Simulation summary

[PBE+D3(BJ)] WMo3S6Se2 (No. 8), at p = 4 GPa: hole effective mass (harmonic mean over directions) = 0.647 m₀
[DFT (PBEsol)] YIn4N5 (No. 87), -1.5% (001) biaxial strain: hole effective mass (harmonic mean over directions) = 0.696 m₀, energy difference ΔE with respect to the unstrained lattice = 6.438 meV/atom, half-trace of the in-plane stress tensor (compression negative) = -5.336 GPa
[DFT (PBE)] TiSi2O6 (C2), +2% biaxial strain in the (100) plane: hole effective mass (harmonic mean over directions) = 2.530 m₀, energy difference ΔE with respect to the unstrained lattice = 1.888 meV/atom, half-trace of the in-plane stress tensor (compression negative) = 0.950 GPa
[r2SCAN meta-GGA] In4Ga2P3As3 (No. 8): hole effective mass (harmonic mean over directions) = 0.122 m₀
[DFT (PBEsol)] InGa7P5As3 (No. 8): hole effective mass (harmonic mean over directions) = 0.126 m₀
[DFT (PBE)] GeSi4C5 (No. 82), -2% strain applied along the [110] axis: hole effective mass (harmonic mean over directions) = 0.487 m₀
[WC] Sr3Hf2SnO9 (No. 164), +0.8% (0001) biaxial strain: hole effective mass (harmonic mean over directions) = 1.179 m₀
[DFT (PBEsol)] Ba2ZrSnO6 (No. 123) (remark: doubtful): hole effective mass (harmonic mean over directions) = 1.324 m₀
[DFT (PBEsol)] Ti3SiO8 (No. 65): hole effective mass (harmonic mean over directions) = 2.260 m₀
[revPBE] Ge2SnN4 (No. 160) (remark: doubtful): hole effective mass (harmonic mean over directions) = 1.123 m₀
[r2SCAN meta-GGA] forsterite (magnesium orthosilicate), ε = +1.6% along [100], all other strain components zero: hole effective mass (harmonic mean over directions) = 2.220 m₀, energy difference ΔE with respect to the unstrained lattice = 1.415 meV/atom, applied uniaxial stress (σ > 0 for tension) = 3.213 GPa
[GLLB-SC] Zr3Ge3N8 (R-3m): hole effective mass (harmonic mean over directions) = 0.794 m₀
[DFT (PBEsol)] AlBiO4 (No. 154), with the lattice vectors of AlSbO4 (remark: doubtful): hole effective mass (harmonic mean over directions) = 5.391 m₀
[DFT (PBE)] Sc3InN4 (R-3m), +3.6% uniaxial strain along [1-100], other dimensions held: hole effective mass (harmonic mean over directions) = 0.411 m₀, energy difference ΔE with respect to the unstrained lattice = 16.81 meV/atom, applied uniaxial stress (σ > 0 for tension) = 12.48 GPa
[DFT-LDA] GaAl3N4 (P-43m): hole effective mass (harmonic mean over directions) = 0.944 m₀
[DFT (PBE)] BST50 (BaSrTi2O6) (No. 123), ε = +1% along [001], all other strain components zero (remark: doubtful): hole effective mass (harmonic mean over directions) = 1.239 m₀
[WC] YGaN2 (No. 166): hole effective mass (harmonic mean over directions) = 0.683 m₀
[DFT-LDA] MgGeSn4O6 (P4mm), at 3 GPa: hole effective mass (harmonic mean over directions) = 1.173 m₀
[rev-vdW-DF2] In4Se3S (No. 156): hole effective mass (harmonic mean over directions) = 0.118 m₀
[GLLB-SC] PbSrNF (No. 160) (remark: doubtful): hole effective mass (harmonic mean over directions) = 2.970 m₀
[DFT (PBEsol)] Tl6SiGeF14 (No. 65), at p = 1.5 GPa (remark: doubtful): hole effective mass (harmonic mean over directions) = 1.108 m₀
[SCAN] CaPbHfTiO6 (No. 112) (remark: doubtful): hole effective mass (harmonic mean over directions) = 1.420 m₀
[PBE+D3(BJ)] MgZn4O5 (No. 166), shear strain of +1.12% between the [0001] and [11-20] directions: hole effective mass (harmonic mean over directions) = 1.103 m₀
[DFT (PBE)] YGaAlN3 (Imm2): hole effective mass (harmonic mean over directions) = 0.423 m₀
[DFT (PBE)] KScTi2O6 (No. 121): hole effective mass (harmonic mean over directions) = 1.065 m₀
[LDA+U] Sn2SbVO6 (No. 38): hole effective mass (harmonic mean over directions) = 1.438 m₀
[DFT (PBE)] SrCaC2O6 (No. 26), +1.5% (001) biaxial strain (remark: doubtful): hole effective mass (harmonic mean over directions) = 4.014 m₀
[DFT-LDA] K2BiAsSnS6 (P3), +3% biaxial strain in the (0001) plane, other dimensions held: hole effective mass (harmonic mean over directions) = 0.858 m₀, energy difference ΔE with respect to the unstrained lattice = 12.63 meV/atom, half-trace of the in-plane stress tensor (compression negative) = 2.604 GPa
[DFT (PBE)] HfTi2SiO8 (No. 12), -2% (001) biaxial strain: hole effective mass (harmonic mean over directions) = 3.871 m₀, energy difference ΔE with respect to the unstrained lattice = 9.775 meV/atom, half-trace of the in-plane stress tensor (compression negative) = -7.302 GPa
[optB88-vdW] Ba2ZrPbO6 (No. 87) (remark: doubtful): hole effective mass (harmonic mean over directions) = 2.894 m₀
[r2SCAN meta-GGA] TaIrO4 (No. 14) (remark: doubtful): hole effective mass (harmonic mean over directions) = 1.187 m₀
[GFN1-xTB (tight binding)] copper(I) bromide (CuBr), atomically thin sheet, with the lattice vectors of CuI: hole effective mass (harmonic mean over directions) = 7.378 m₀